Simulation summary

Task: estimate the vdW-DF-cx result for a PtIr5(100) slab (space group Cmmm, No. 65) (film thickness 7.7 Å) (remark: doubtful: it includes the strain energy of another functional's geometry).
Answer: surface energy 3.57 J/m2

Q: What does hybrid DFT (HSE06) give for a neutral Ni vacancy (site 5 of 7) in Cr2Ni13 (space group P-1) (30-atom cell, Ni-rich) (remark: doubtful: it includes the strain energy of another functional's geometry)?
A: The defect formation energy is -9.68 eV.

Task: estimate the DFT-PBEsol result for a neutral tellurium-on-tungsten antisite (Te_W) (12-fold site) in a sheet of WSTe (36-atom supercell) (remark: doubtful: the cell isn't fully relaxed).
Answer: ionization energy 4.63 eV

Q: What does hybrid DFT (HSE06) give for the (100) surface of Cs3Rb2I5 (space group C2/m) (7.6 Å film)?
A: The calculated band gap is 3.58 eV.

Task: estimate the DFT-PBEsol result for an AgSr2(001) slab (space group C2/m, No. 12) (film thickness 15.0 Å).
Answer: work function 2.54 eV

Task: estimate the DD-r2SCANH result for a sodium dopant on a lithium site (Na_Li) in BiLi2CsBr6 (space group R-3, No. 148) (substitution level 1/6).
Answer: calculated widest gap near the Fermi level 5.601 eV and calculated gap between filled and empty levels 5.601 eV

Task: estimate the HSE06+D3(BJ) result for Ti2TaHfSe8 (space group Cm, No. 8).
Answer: calculated band gap 0.00 eV

Q: What does DFT-PBEsol give for Cu4MnTe4 (space group I-42m)?
A: The lattice constant a is 5.834 Å and the lattice constant c is 11.82 Å.

Task: estimate the N12 result for Sc substituting for Ti in Ruddlesden–Popper Sr3Ti2O7 (space group I4/mmm) (1 in 8) (remark: doubtful: the moment doesn't fit the electron count, so bands are partly filled on this k-mesh).
Answer: net spin moment of the cell 0.798 μB and largest spin moment on one atom 0.085 μB

Q: What does hybrid DFT (HSE06) give for a Ru3TaGe2(110) slab (space group P4/mmm, No. 123) (film thickness 8.5 Å)?
A: The work function is 4.57 eV.

Q: What does DFT-PBEsol give for a chromium dopant on an aluminum site (Cr_Al) in 211 MAX phase AlNb2C (substitution level 1/8) (remark: doubtful)?
A: The substitution energy is 2.23 eV.

Q: What does hybrid DFT (HSE06) give for a neutral zinc-on-gold antisite (Zn_Au) in ZnAuRbS2 (space group Cmme, No. 67) (30-site supercell, all Δμ = 0 relative to the elemental phases) (remark: doubtful: it includes the strain energy of another functional's geometry)?
A: The defect formation energy is 1.18 eV.

Task: estimate the DFT-PBEsol result for a neutral manganese-site vacancy (V_Mn) in MnNaRb2H6 (space group P-3m1, No. 164) (60-atom supercell).
Answer: net spin moment of the cell 13 μB

Q: What does DFT-PBEsol give for Ge substituting for In (4-fold site) in MgLa2Zn4In3 (space group C222) (1 in 9)?
A: The density of states within about 0.4 eV of the Fermi level is 0.374 states/eV per atom.

Task: estimate the DFT (r2SCAN) result for a neutral chromium-on-zinc antisite (Cr_Zn) in Al3CrZn2O8 (space group R-3m, No. 166) (28-atom supercell).
Answer: mean outward shift of the defect site's first shell of neighbours 0.037 Å and largest shift of a host atom 0.069 Å

Task: estimate the DFT-PBEsol result for a ZnHg4Se2Te3(100) slab (space group Imm2, No. 44) (film thickness 6.6 Å).
Answer: ionization energy 4.97 eV